{"compound": "orthorhombic CsKAu", "space_group": "Cmcm", "method": "r2SCAN", "net magnetization [μB per atom]": 0.0}
{"compound": "Ir6GeP2", "space_group": "Immm", "method": "r2SCAN, from the optical spectrum", "plasma frequency of the conduction electrons [eV]": 7.25}
{"compound": "orthorhombic RbTlP₂Se₆", "space_group": "Imm2", "method": "r2SCAN+rVV10", "net magnetization [μB per atom]": 0.0}
{"compound": "orthorhombic K₂SbF₅", "space_group": "Cmcm", "method": "r2SCAN+rVV10", "net magnetization [μB per atom]": 0.0}